First-principles data

Compound  Symmetry  Method  Formation energy [eV/atom]
Ag8CuMg15Ga7SnS32  P1  r²SCANh  -1.11
Nb3Pd2Se2S4  R3m  r2SCAN meta-GGA  -0.91
Ce3Y5O13  R-3  r2SCAN meta-GGA  -3.78
SrEr2Te4  Pnma  r²SCAN+rVV10  -1.76
La6RhIr2  C2/c  r2SCAN meta-GGA  -0.63
Rb2NbO3  C2/m  r2SCAN meta-GGA  -2.27
Ba3CrNb32O56  Pm  r2SCAN meta-GGA  -2.72
NaTe2  Pnnm  r²SCAN+rVV10  -0.47
CsLiBa2TiNb2O10  P4/nmm  r2SCAN meta-GGA  -3.02
AgZn2AlSe4  I-4  HSE06+D3  -0.75
CsAgTe  C2/m  r²SCAN+rVV10  -0.76
YbMn2AsN  Cmcm  r2SCAN meta-GGA  -0.92